DFT results

Sm3Cu3Sb4 (I-43d), 300 K by r²SCAN => wave-like tunneling share of κ_L in percent 9
Hg(ClO4)2·6H2O (P-3m1) by r²SCAN+rVV10 => principal component of the electric field gradient at the mercury site -2.67 ×10²¹ V/m², EFG asymmetry parameter η at the Hg site 0.00, magnitude of e²qQ/h at the Hg site 25.0 MHz, position of the highest-frequency peak in the mercury NQR spectrum 12.5 MHz
PrBi2O4I (P4/mmm) by r²SCAN => Fröhlich electron-phonon coupling parameter for holes 3.12, polaronic binding energy of a hole 124 meV
Ba8Pd2Pt (C2/m) by r²SCAN => stiffness coefficient c25 0.2 GPa
MnZr2TiS6 (R3) by r²SCAN => stiffness coefficient c44 44.6 GPa, stiffness coefficient c14 -6.3 GPa
Gd2YIrAu2In3 (Amm2), 193Ir Mössbauer spectrum by r²SCAN => electric quadrupole splitting at the iridium nucleus 2.23 mm/s, principal component of the electric field gradient at the iridium site 14.0 ×10²¹ V/m², EFG asymmetry parameter η at the Ir site 0.47
La3IrAu (Cmcm) by r²SCAN => magnitude of e²qQ/h at the Au site 351 MHz, position of the highest-frequency peak in the gold NQR spectrum 176 MHz
M-type lutetium orthotantalate, tungsten on the tantalum site (W_Ta) by r²SCAN with HSE06 band edges => (1+/0) thermodynamic transition level above the valence band edge 3.94 eV, donor ionization energy (1+/0) 1.78 eV, acceptor ionization energy (0/1−) 4.67 eV, (0/1−) thermodynamic transition level below the conduction band edge 1.05 eV
MgPdIr2O6 (Cmmm) by r²SCAN => principal component of the electric field gradient at the iridium site 11.2 ×10²¹ V/m², EFG asymmetry parameter η at the Ir site 0.88
Au2InTe4 (I41/amd) by r²SCAN+rVV10 => principal component of the electric field gradient at the gold site 20.8 ×10²¹ V/m², EFG asymmetry parameter η at the Au site 0.12, magnitude of e²qQ/h at the Au site 275 MHz, position of the highest-frequency peak in the gold NQR spectrum 138 MHz
NbP (001) (I41md)/AlSb (110) (F-43m) junction by r²SCAN+rVV10 => interfacial dipole 0.00 eV
CaTi2O5 (Pbam), calcium self-interstitial (Ca_i), growth conditions giving the lowest defect formation energy by r²SCAN with HSE06 band edges (remark: further charges may be stable) => defect formation energy of the +1 charge state for E_F at the valence band edge -0.19 eV